At the MACE-MPA-0 (machine-learned potential) level, RhCd3Cu4 (I4/mmm) (on the lattice of RhAu3Cu4) shows a B0 of 146 GPa.

According to MACE-MPA-0 (machine-learned potential), hafnium indium carbide MAX phase (-3% [11̄00] uniaxial strain, lateral dimensions fixed) has a total energy per atom referenced to zero strain of 13.85 meV per atom and an applied uniaxial stress (σ > 0 for tension) of -8.630 GPa.

According to GGA-PBEsol, Ti3Co3RhAl (C2221) has a density of states within about 0.4 eV of the Fermi energy of 0.935 states/eV per atom, a spin polarization near EF of 15.96 % and a largest local spin magnetic moment μ_spin of 0.818 Bohr magnetons.

At the GGA-PBEsol level, Ba2YAuO6 (P4/mmm) (P4/mmm order with 33% unlike pairs) shows a volume of 15.1 Å³/atom.